Simulation summary

Q: What does AMSET (on r²SCAN's bands) give for LaTeI [Pnma] (wavelength: 193, thickness: 2000, diameter: 50, bias: 3, gap: HSE06, bands: semilocal)?
A: The μe in the photodiode is 6.6 cm²/(V s) and the μh (photodiode) is 5.5 cm²/(V s).

Q: What does r²SCAN give for Ba6ZrO8 [I4/mmm]?
A: The crystallographic density Dx is 5.88 g cm⁻³, the energy relative to competing phases is 24 meV per atom and the cohesive energy per atom is 5.73 eV per atom.